DFT results

We ran r²SCAN on alpha-calcium metasilicate (C2/c) and found that its high-frequency dielectric constant is 2.72, its frequency of the lowest-lying optical mode is 71 cm^-1, its frequency of the highest optical mode at the Γ point (LO–TO splitting included) is 1171 cm^-1 and its reciprocal effective permittivity for polarons (1/ε∞ − 1/ε0) is 0.259.